## TaTiN2 [Imm2], +1% biaxial strain in the (010) plane
PBE results
longest Ta–neighbour distance in the first coordination sphere: 2.205 Å
out-of-plane strain normal to (010): -0.293 %

## TaNb2N3 [Immm]
r2SCAN results
longest Ta–neighbour distance in the first coordination sphere: 2.200 Å

## M'-yttrium orthotantalate, biaxial ε_∥ = -1.2%, (010) plane
PBEsol results
longest Ta–neighbour distance in the first coordination sphere: 2.184 Å
out-of-plane strain normal to (010): 1.171 %

## ReTa [Cmmm], +0.5% axial strain in the [010] direction
LDA results
longest Ta–neighbour distance in the first coordination sphere: 2.756 Å
⟨ε_⊥⟩: -0.144 %

## PdTa2S6 [C2/m], +1.5% axial strain in the [010] direction
PBE+D3(BJ) results
longest Ta–neighbour distance in the first coordination sphere: 2.592 Å
⟨ε_⊥⟩: -0.290 %

## V2TaCN2 [Amm2], biaxial ε_∥ = -2.4%, (001) plane
r2SCAN results
longest Ta–neighbour distance in the first coordination sphere: 2.183 Å
out-of-plane strain normal to (001): 1.437 %

## W2NbTa [P2/m], +3% axial strain in the [010] direction
PBE results
longest Ta–neighbour distance in the first coordination sphere: 2.851 Å
⟨ε_⊥⟩: -1.065 %

## Al4TaTi [Amm2], -2% axial strain in the [010] direction
PBEsol results
longest Ta–neighbour distance in the first coordination sphere: 2.985 Å
⟨ε_⊥⟩: 0.573 %

## NbTa2Si6 [C222], +1.2% axial strain in the [010] direction
PBEsol results
longest Ta–neighbour distance in the first coordination sphere: 2.819 Å
⟨ε_⊥⟩: -0.193 %

## TaMo3S8 [Imm2]
r2SCAN+D3(BJ) results
longest Ta–neighbour distance in the first coordination sphere: 2.444 Å

## NbTa3O10 [Pm], biaxial ε_∥ = -1%, (001) plane
PBEsol results
longest Ta–neighbour distance in the first coordination sphere: 2.220 Å
out-of-plane strain normal to (001): 0.778 %

## TaVO5 [P21/m], +1.5% biaxial strain in the (010) plane
r2SCAN results
longest Ta–neighbour distance in the first coordination sphere: 2.281 Å
out-of-plane strain normal to (010): -1.100 %